Calculated properties

| Compound | Space group | Case | Theory | Strain energy [meV atom⁻¹] | Uniaxial tensile stress (negative in compression) [GPa] |
|---|---|---|---|---|---|
| LiH$_4$PCO$_3$ | P2$_1$/c | +2.4% axial strain along [010] at fixed cross-section | r²SCAN+D3(BJ) | 0.734 | 1.132 |